Formula	Symmetry	System	Method	Remark	Result
solid Tb(diglyme)(hfac)3	-	Pna2_1 molecular solid, Z = 4	rev-vdW-DF2	this method missed its lab check on differences between like compounds; this functional's sublimation energies depend on the pseudopotentials	static energy of sublimation ΔE$_{sub}$, phonons and molecular vibrations excluded 147.2 kJ mol⁻¹; molar enthalpy of sublimation at T = 298 K, taken as the electronic sublimation energy minus 2RT 142.3 kJ mol⁻¹; static sublimation energy without molecular relaxation 157.2 kJ mol⁻¹; single-molecule energy change on optimisation in vacuo from the solid-state geometry -10.0 kJ mol⁻¹
aluminum antimonide	-	La replacing Al, q = 0, La displaced into an interstitial–vacancy-like geometry, n$_{def}$ = 1 × 10²⁰ cm⁻³, T = 300 K, BTE-RTA	r2SCAN + T-matrix and Boltzmann transport	this method missed its lab check; rough, as an atom is too loosely held to be harmonic	frequency below which phonons carry 50% of the heat 1.4 THz; MFP below which phonons contribute 50% of the lattice thermal conductivity 62 nm
N,Cl-codoped polar orthorhombic ZrO$_{2}$ (Pca2_1) with N on 3.12% and Cl on 3.12% of the anion sites	-	fully relaxed (zero stress), Zr$_{32}$O$_{60}$N$_{2}$Cl$_{2}$ supercell, single ferroelectric domain, Voigt axes 1 ∥ long lattice vector and 3 ∥ P counted from fluorite	r2SCAN	not checked against measurements	elastic stiffness constant C$_{44}$ 80 GPa; elastic stiffness constant C$_{55}$ 77 GPa; elastic stiffness constant C$_{66}$ 112 GPa
Fe monomer on Rh(110)	-	-	transition-state theory on r2SCAN+rVV10 with PBEsol's prefactor	this method missed its lab check on barriers; the slab's magnetism may be an artefact	jump rate per path in the next-easiest direction after the easiest at 25 °C 1.4e-14 s⁻¹; jump rate per path in the next-easiest direction after the easiest at 100 °C 2.7e-09 s⁻¹; jump rate per path in the next-easiest direction after the easiest at 250 °C 0.0028 s⁻¹; jump rate per path in the next-easiest direction after the easiest at 400 °C 6.2 s⁻¹
pristine GaAs(110)	-	etch step CHF3(g) → CHF2 (on 1 As) + F (on 1 Ga) (CHF3 breaking its C-F bond), lateral cell size: 1.35 nm²	HSE06-D3(BJ)//r2SCAN+rVV10	not checked against measurements	energy change on adsorption of the intact reactant (negative if bound) -0.27 eV; reaction energy from separated reactants to product -0.56 eV
surface reaction (CH$_{3}$)$_{3}$CNH$_{2}$_ads → CH$_{3}$C(CH$_{2}$)(CH$_{3}$)NH$_{2}$_ads + H_ads on Mo(110) with 8.0 × 10¹⁴ cm⁻² of preadsorbed Cl	-	periodic surface cell of 1.12 square nanometres	rev-vdW-DF2	the barrier may be too high, as the path starts above the reactants' lowest state	carbon-hydrogen distance in the activated complex (bond being broken) 1.61 angstrom; absolute value of the transition-state imaginary frequency, frozen slab 941 cm^-1; net adsorbate charge at the transition state from Bader analysis -0.30 e; E$_{ZPE}$(TS) − E$_{ZPE}$(IS) -0.14 eV
gallium(III) phosphide	-	P vacancy next to interstitial H, charge +1, spin 1/2, about Cs symmetry, nucleus: Ga with 3 P at 2.34 to 2.37 Å, with the most spin	HSE06	this charge is never the stable one; the isotropic part lacks core polarization	isotropic hf interaction constant a of ⁶⁹Ga 1182 MHz; b(⁶⁹Ga) (axial hf term, A∥ = a + 2b) 70.6 MHz
[Ce(C$_{2}$H$_{6}$O$_{7}$P$_{2}$)(H$_{2}$O)$_{6}$]⁺(aq)	-	capped square antiprismatic, doublet, ligand bound by 1 alcohol OH and 2 phosphoryl O, protonated at coordinated alcohol O and phosphoryl O ×2; ligand, in any protonation state: 1-hydroxyethane-1,1-diphosphonate	ωB97M-V/SMD//B3LYP-D4 with 12 explicit outer waters	-	total IAO charge of the explicit outer hydration shell 0.27 e
PtS$_{2}$ monolayer on a polar CuBiP$_{2}$S$_{6}$ monolayer	-	√3×√3/1×1 supercell, twist angle 30°, polar layer strained to match, its polarization pointing toward PtS$_{2}$, which is on its Cu side	optB86b-vdW	not checked against measurements	CB offset of PtS$_{2}$ measured from the polar layer's CB edge -0.792 eV; energy of the PtS$_{2}$ conduction band bottom minus the vacuum energy under the polar layer -4.845 eV
glassy GeS$_{2}$	-	reaction Ge-S + HCl → Ge-Cl + H-S of one molecule with one Ge-S bond, breaking one 2.35 Å bond, chosen for its low saddle-point energy, between an attacked Ge with 2 S ligands and a leaving S linking 2 Ge at an angle of 83°	r2SCAN+rVV10	barely checked against measurements; a learned potential made the glass; probably about 0.2 eV too low, to judge by coupled cluster on molecules; next to no barrier is left with zero-point energy; the attacked bond doesn't fully break	activation barrier ΔE‡ referenced to the molecule's most stable precursor state at the bond 0.05 eV
In-Zn-O in the amorphous phase (In:Zn at. ratio 1:1)	-	Zn atom (neighbours O at 1.85 and 1.94 Å; H at 1.58 Å; nearest metal Zn at 2.88 Å; 1.58 Å from the defect) at an O vacancy with one H 2.0 Å away (charge -1; as H on metal; the missing O was bonded to 1 In and 3 Zn; the metals nearest to the vacant site are In at 1.6 Å, Zn at 1.9 Å, Zn at 2.1 Å, Zn at 2.6 Å and Zn at 3.3 Å)	LAK on r2SCAN geometries	such values missed their lab check; a learned potential made the glass; it may ionize in a larger cell; metals trap two of the electrons, and in HSE06 such forms are almost never as stable as charge +1	C_Q (e²qQ/h) of ⁶⁷Zn 55.6 MHz; EFG asymmetry parameter η 0.48
hydroxylated bixbyite In$_{2}$O$_{3}$(111), OH_br density = 3.4 nm⁻² (br = bridging)	-	reaction O-H* + O-InMe(dmp)* → (O)2In(dmp)* + CH4 (later ligand exchange; following O-H* + InMe2(dmp) → O-InMe(dmp)* + CH4; the grafted In is bonded to one O and one OH of the surface; dmp = 3-dimethylaminopropyl), 1.78 nm² simulation cell	r2SCAN+rVV10	not checked against measurements	reaction energy to the separated products at the best site found 0.49 eV
additional vanadium atom in the amorphous Ta$_{50}$C$_{25}$N$_{25}$ matrix	-	largest-void insertion with ionic relaxation, mean of the per-site values	PBEsol on r2SCAN geometries	the same calculation in r2SCAN missed its lab check; a learned potential made the glass; the glass settled further at some sites; single hops understate the barrier to diffusion	smallest single-jump activation barrier 2.40 eV
Si2N2O	Cmc21	F on O's site, net spin 1 μB at charge 0 and 0 μB at charge -1, in a metastable form at charge -1	DD-r2SCAN	one charge is never the lowest (negative U); such values missed their lab check	reorganization energy in charge state 0, from the optimized geometry of charge state -1 1.48 eV; Huang–Rhys factor for lattice relaxation after the charge-state change -1 → 0, evaluated in charge state 0 33; effective mode energy in charge state 0, one-dimensional 0/-1 configuration coordinate 40 meV; reorganization energy in charge state -1, from the optimized geometry of charge state 0 1.50 eV; Huang–Rhys factor for lattice relaxation after the charge-state change 0 → -1, evaluated in charge state -1 32; effective mode energy in charge state -1, one-dimensional 0/-1 configuration coordinate 41 meV
ZrO$_{2}$ in the antipolar Pbca structure, dual-substituted on the cation sublattice with 6.25% La and 6.25% Nb	-	lattice-matched to the polar phase's (001) plane under +2% biaxial strain, own minimum-energy orientation, cation disorder from a single Zr$_{28}$La$_{2}$Nb$_{2}$O$_{64}$ SQS	HSE06 on r2SCAN+rVV10 geometries	not checked against measurements	highest occupied state relative to that of the polar Pca2_1 film (anion alignment) 0.03 eV; E$_{CBM}$ − E$_{CBM}$(polar Pca21 film), aligned at the anions -0.20 eV
MgZnO2	Pmc21	interstitial Ar, an ordered alloy	r2SCAN	-	Ar–Mg nearest-neighbour bond length for charge 0 2.22 angstrom
Ta	Im-3m	free-standing 2.04 nm diameter [100] nanowire, 60 atoms per repeat	RPBE on rescaled r2SCAN geometries	not checked against measurements	excess energy with respect to bulk at 0 K 0.533 eV per atom; excess energy normalized by the nominal surface area at 0 K 2.36 J/m²
non-crystalline Ga$_{2}$O$_{3}$	-	O atom (bonded to 3 Ga; 3.33 Å from the defect) (the higher in coupling of 2 such) at an O vacancy holding one H (charge +1; as H on metal; the missing O was bonded to 3 Ga; nearest metals Ga at 1.8 Å, Ga at 2.1 Å, Ga at 2.4 Å, Ga at 3.2 Å and Ga at 3.5 Å)	r2SCAN	such values missed their lab check; a learned potential made the glass	nuclear quadrupole coupling constant C_Q of ¹⁷O 5.00 MHz; EFG asymmetry parameter η 0.13
4H-SiC(0001), with one H on each top Si atom	-	etch step (*C)3Si• + NF3(g) → (*C)3SiF + NF2(g) (the dangling bond taking F from NF3), 0.98 nm² cell	HSE06-D3(BJ)//r2SCAN+rVV10	on the hexagonally stacked one of this polytype's two terraces	vacuum-aligned lowest unoccupied level of the product slab, free of gaseous products -3.29 eV
zircon (ZrSiO$_{4}$)	-	Au replacing Zr	r2SCAN	the spin is unsure	unpaired electron count at charge +3 0.0; unpaired electron count at charge +1 0.0; unpaired electron count at charge 0 1; unpaired electron count at charge -1 0.0; unpaired electron count at charge -2 1; unpaired electron count at charge -3 0.0
acid dissociation [Sn(C$_{6}$H$_{5}$N$_{3}$)(H$_{2}$O)$_{3}$]²⁺ ⇌ [Sn(C$_{6}$H$_{5}$N$_{3}$)(OH)(H$_{2}$O)$_{2}$]⁺ + H⁺ in water	-	ligand, in any protonation state: benzotriazole	ωB97M-V/SMD//B3LYP-D4 with 12 explicit outer waters plus a DLPNO-CCSD(T) correction found without them	the same calculation in ωB97M-V/SMD missed its lab check; the method's mean absolute error on like measurements is 1.9 log units	negative base-10 logarithm of the acid dissociation constant at 25 °C 3.7
amorphous In-Ga-Zn-O (In:Ga:Zn = 1:2:1)	-	In atom (bonded to 5 O; 3.23 Å from the defect) at an O vacancy with one H 3.3 Å away (charge -1; as H on metal; the missing O was bonded to 2 Ga and 1 Zn; the metals nearest to the vacant site are In at 1.5 Å, Ga at 1.8 Å, Zn at 2.1 Å, In at 3.2 Å and Ga at 3.3 Å)	r2SCAN	not checked against measurements; a learned potential made the glass; metals trap two of the electrons, and in HSE06 such forms are almost never as stable as charge +1; without the cell's charged background, about 0.2 eV higher per unit of positive charge; with the core hole its sign may differ	In 1s XPS binding energy shift (initial-state approximation) referenced to the mean of all In sites in the defect-free film -0.01 eV; ΔE$_{B}$(In 1s, initial state) with respect to the same site in the defect-free cell 0.03 eV
gallium(III) nitride	-	Li replacing Ga next to Sc replacing Ga, overall spin moment 1 μB when the defect charge is -1, 0 μB when it is -2	r2SCAN	from an extrapolated curve; such barriers missed their lab check, and real ones can be far lower	nonradiative electron capture barrier in the Marcus approximation, charge state -1 before capture 1.06 eV; classical thermal barrier for hole capture from the 1D configuration-coordinate model, starting charge state -2 0.17 eV; hole capture barrier from Marcus theory (initial charge state -2) 0.06 eV
Al(CH$_{3}$)$_{2}$Cl* → Al(CH$_{3}$)$_{2}$* + Cl* on Ni-precovered Al/Ni-terminated NiAl(110) (22.4 Ni/nm²)	-	periodic surface cell of 0.94 square nanometres	harmonic transition-state theory on rev-vdW-DF2	this method missed its lab check on clean surfaces' barriers; the surface itself rearranges; the layer rearranges into a higher form than its reference, and a lower one may exist	log10 of the reactive uptake coefficient per gas-surface collision at T = 300 °C 0.0
reaction Ir(C2H4)(Cp)* → Ir(C2H4)* + (Cp)* on Ir(100)	-	-	harmonic transition-state theory on r2SCAN+rVV10//rev-vdW-DF2	the same calculation in rev-vdW-DF2 missed its lab check on barriers; an adsorbate's ring lies on the surface, and has nearly left its metal	log10 k$_{fwd}$ (s⁻¹) at 200 °C 6.0; log10 k$_{fwd}$ (s⁻¹) at 300 °C 7.2; log10 k$_{fwd}$ (s⁻¹) at 400 °C 8.1
monoclinic zirconium oxide	P2$_{1}$/c, No. 14	La replacing Zr next to Ta replacing Zr, charge 0, atom: O with 1 Ta at 1.96 Å and 2 Zr at 2.16 to 2.21 Å, 2.0 Å from the defect	r2SCAN ΔSCF	such values missed their lab check	O 1s core-level shift relative to the same site in the perfect crystal 0.39 eV; O 1s core-level shift with respect to the site-averaged pristine bulk value 0.17 eV; O 1s initial-state CLS vs. the equivalent site in defect-free bulk 0.46 eV; ΔE$_{B}$(O 1s) due to final-state effects (vs. the same site in the pristine host) -0.07 eV
W(110)-(2×1)-O (θ = 1/2, 3-fold hollow sites)	-	surface W atom (bonded to O and 10 W, and to N of the adsorbate; 1.1 Å below the adsorbate-free surface's top heavy atom; one of 2 alike) beside the adsorbed product of the step N2H4 → NHNH2* + H* (N2H4 dissociates at a bond to H), coverage 0.88 × 10¹⁴ cm⁻²	RPBE ΔSCF on r2SCAN+rVV10 geometries	its lab check passed, but had no case like this; the product may have lower forms	W 4f7/2 binding energy (referenced to the Fermi level, calibrated to one measured line) 31.52 eV; ΔE$_{B}$(W 4f7/2) relative to the substrate line 0.13 eV
the reaction 1/2 [ScCl3]2(g) + SiCl4(g) + 7/2 H2(g) → ScSi(s) + 7 HCl(g)	-	-	r2SCAN+rVV10//rev-vdW-DF2	this method missed its lab check, putting depositions too far uphill	reaction energy (electronic) 6.95 eV; reaction free energy at 200 °C with each gas at 1 bar 5.55 eV; reaction free energy at 300 °C with each gas at 1 bar 5.26 eV; reaction free energy at 400 °C with each gas at 1 bar 4.97 eV
CH2CCHNCH2 adsorbed on Al/Cu-terminated θ-CuAl2(101)	-	-	RPBE//rev-vdW-DF2	the same calculation in rev-vdW-DF2 missed its lab check on binding energies	harmonic-oscillator adsorption free energy at 10 Pa, 200 °C 0.07 eV; harmonic-oscillator adsorption free energy at 10 Pa, 300 °C 0.39 eV; harmonic-oscillator adsorption free energy at 10 Pa, 400 °C 0.70 eV
cubic BN (F-43m) with O on 1.56% of the N sites (1.3×10²¹ cm⁻³)	-	periodic array of neutral dopants, at the undoped r2SCAN lattice, no spin-orbit coupling	LAK on r2SCAN geometries	the same calculation in HSE06 missed its lab check; the mass is rough, as the band is strongly mixed	electron optical effective mass 0.438 m_e; unscreened free-carrier plasma energy 2.04 eV
amorphous In-Ga-Zn-O (In:Ga:Zn = 4:1:1)	-	O atom (bonded to 4 In at 2.14 to 2.28 Å), quenched, defect-free, sample ID 7	r2SCAN	such values missed their lab check; a learned potential made the glass	nuclear quadrupole coupling constant C_Q of ¹⁷O -2.29 MHz; EFG asymmetry parameter η 0.86
acid hydrolysis of the Ge-Ge bond of Ge(GeH$_{3}$)$_{3}$-GeH$_{3}$ with H$_{3}$O⁺ in aqueous solution (germanium cluster model)	-	+3 explicit H2O, [etchant] = 1 mol/L, alternative to the lowest-barrier path, dissociative	ωB97M-V/SMD//B3LYP-D4	this method missed its lab check; rough, as a constrained structure stands in for a saddle; ωB97M-V's barriers for Ge and SiGe are far above those from measured etch rates	effective activation Gibbs energy at 25 °C (maximum rise above the lowest preceding minimum, reactants included) 193.6 kJ mol⁻¹